{"compound": "TiSiN₂O", "space_group": "#4", "system": "Sc_Ti, doped with 16.7% scandium", "method": "DFT-LDA", "computed largest gap near EF [eV]": 2.503, "computed gap between the highest occupied and lowest unoccupied levels [eV]": 0.000}